rev-vdW-DF2 predicts that atomic P adsorbed on Pt(111) has a shortest P–Pt bond length between adsorbate and surface of 2.26 Å.